First-principles data

gas-phase ion-pair formation e⁻ + Mo(EtCp)2H2 → Mo(EtCp)H2⁺ (rearranged) + EtCp⁻ + e⁻
functional: B2GP-PLYP-D3(BJ)//ωB97X-D3(BJ)
remark: not checked against measurements
thermodynamic threshold energy at 0 K: 10.11 eV